Calculated properties

[r²SCAN shifted to the HSE06 gap] Rb3Ac2InO6 (C2/m, no. 12): onset of direct absorption at 1 per μm = 4.13 eV, calculated onset above band gap = 0.55 eV, onset of direct absorption at 10 per μm = 4.91 eV, direct absorption at 589 nm = 0.00 per μm, efficiency of an ideal solar cell 0.5 μm thick by direct absorption = 0.0 %
[DFT-HSE06] C8H16N6O6S2 (P-1, no. 2): calculated band gap = 5.33 eV